[DFT-PBEsol] CaCoSb2 (P4/nmm), under 2 GPa: density of states within about 0.2 eV of the Fermi level = 0.544 states/eV per atom, spin polarisation near the Fermi level = 11.41 %, largest spin moment on one atom = 0.577 μB, orbital moment of the most magnetic element = 0.041 μB